Simulation summary

crystal & symmetry & functional & result & experiment \\
\hline
monoclinic AgMg2Ga2NOF12 & Cm, no. 8 & HSE06 & calculated band gap 3.14 eV & - \\
orthorhombic Cu2RuO3 & Pnna, no. 52 & r2SCAN & calculated band gap 0.00 eV & - \\
Ni2In-type calcium fluoride & - & r2SCAN & density 3.60 g/cm³; energy above competing phases 191 meV/atom; cohesive energy 5.33 eV/atom & CaF2 (CaF2 type, Fm-3m): density 3.18 g/cm³; CaF2 (Fm-3m): cohesive energy 1548 kJ/mol (298 K, enthalpy of atomization at 25 C) \\
orthorhombic ZnIn2SnO6 & Pna21, no. 33 & r2SCAN+rVV10 & density 6.87 g/cm³; energy above competing phases 16 meV/atom; cohesive energy 4.61 eV/atom & - \\
rhombohedral MgNiFeRuO6 & R3, no. 146 & r2SCAN+U & largest atomic moment 3.83 μB; magnetisation 0.00 T; lead of parallel spins over the best other order -138.8 meV per magnetic atom & - \\
orthorhombic Nb2HgZn2Al2Si2 & Cmcm, no. 63 & r2SCAN & density 7.13 g/cm³; energy above competing phases 91 meV/atom; cohesive energy 3.91 eV/atom; states at Fermi level 0.27 per eV per atom & - \\
monoclinic CaNiIn2O5 & P2/m, no. 10 & r2SCAN+U & calculated least direct gap 2.20 eV & - \\
monoclinic scandium arsenate & P2/c, no. 13 & r2SCAN & electronic permittivity by r2SCAN 4.35 & - \\
tetragonal Sr2Zn4Mn2As2Te5 & I-4m2, no. 119 & r2SCAN+rVV10 & net moment 0.00 μB per atom & - \\
tetragonal Ti3CTe & I4/mcm, no. 140 & r2SCAN+rVV10 & density 6.16 g/cm³; energy above competing phases 206 meV/atom; cohesive energy 5.61 eV/atom; states at Fermi level 0.71 per eV per atom & - \\
monoclinic YCoGaTe5 & C2/m, no. 12 & r2SCAN+rVV10 & volume 29.3 Å³ per atom & - \\
monoclinic LaMg3InAs4 & P2/m, no. 10 & r2SCAN+rVV10 & calculated band gap 1.10 eV & - \\